Computed values

r²SCAN+rVV10 run on BCl3 adsorbate on hydroxylated α-phase Al2O3(0001) with surface densities of 5.1 nm⁻² terminal OH and 5.1 nm⁻² bridging OH, 0.73 intact molecules per nm² (remark: at best metastable, as a reacted form is lower in r2SCAN+rVV10) finished: shortest adsorbate–surface B–O distance = 1.52 Å, d_min(H···Cl) for O-H···Cl hydrogen bonds donated by the surface = 2.18 Å, largest change in B–Cl bond distance upon adsorption = 0.143 Å